tetragonal SrCaZrTiO$_6$ (space group No. 112), -1% uniaxial strain along [001] by HSE06 => theoretical energy band gap 4.45 eV
FeB-type HfSi, +1% uniaxial strain along [100] by rev-vdW-DF2 => theoretical energy band gap 0.00 eV